Computed values

## Sc single atom + V_S(top) + V_S(bottom), nearest pair, in free-standing 1T-HfS2 monolayer, at its adsorption site
r2SCAN+rVV10 results
remark: this method missed its lab check
normal distance to the central plane of the 2D layer: 2.57 Å

## one S atom on free-standing monolayer h-BN with a six-atom pore (one ring) whose 6 edge atoms are each terminated by one H, TS geometry for crossing the membrane
r2SCAN+rVV10 results
remark: bonds of the sheet break open
d_⊥ from the sheet midplane: 0.31 Å
q_Bader(S): -0.34 e
site-projected magnetic moment of S inside its PAW sphere: 0.00 μ_B
minimum S(guest)–N(sheet) distance: 1.77 Å
minimum S(guest)–B(sheet) distance: 1.82 Å
greatest distance by which a membrane atom is displaced: 3.33 Å

## graphene (free-standing) with a six-atom, single-ring vacancy, plus one N atom, at its landing site
r2SCAN+rVV10 results
d_⊥ from the sheet midplane: 0.01 Å
q_Bader(N): -0.97 e
site-projected magnetic moment of N inside its PAW sphere: 0.00 μ_B
minimum N(guest)–C(sheet) distance: 1.41 Å
greatest distance by which a membrane atom is displaced: 0.33 Å
total spin magnetic moment: 0.00 μ_B

## one Zr atom on free-standing graphene with a 555-777 divacancy, at its adsorption site
r2SCAN+rVV10 results
remark: this method missed its lab check
normal distance to the central plane of the 2D layer: 1.64 Å